- perovskite Mn2CrSbO6: r²SCAN+U r.m.s. amplitude of vibration of antimony parallel to the a axis at 298 K 0.053 Å, rms vibrational amplitude of Sb in the b direction at 298 K 0.052 Å, u_rms,∥c(Sb, 298 K) 0.053 Å, r.m.s. amplitude of vibration of oxygen parallel to the a axis at 298 K 0.079 Å, rms vibrational amplitude of O in the b direction at 298 K 0.080 Å, u_rms,∥c(O, 298 K) 0.083 Å
- Bi2Sn2Te5 (P-3m1): r²SCAN+rVV10 u_rms,∥c(Bi, 298 K) 0.132 Å, rms displacement of Bi perpendicular to c at 298 K 0.115 Å, u_rms,∥c(Sn, 298 K) 0.128 Å, rms displacement of Sn perpendicular to c at 298 K 0.118 Å, u_rms,∥c(Te, 298 K) 0.111 Å, rms displacement of Te perpendicular to c at 298 K 0.101 Å
- CuAl2AsSe2 (I-4m2): r2SCAN u_rms,∥c(Se, 298 K) 0.091 Å, rms displacement of Se perpendicular to c at 298 K 0.094 Å
- ordered Cd0.5Zn0.5O (Pna2_1): r2SCAN r.m.s. amplitude of vibration of oxygen parallel to the a axis at 298 K 0.099 Å, rms vibrational amplitude of O in the b direction at 298 K 0.097 Å, u_rms,∥c(O, 298 K) 0.106 Å